DFT results

When La<sub>2</sub>CaTiO<sub>6</sub> (space group R-3) (lattice parameters set to La<sub>2</sub>PbTiO<sub>6</sub> values) is calculated with GGA-PBEsol, the theoretical smallest direct gap is 3.100 eV.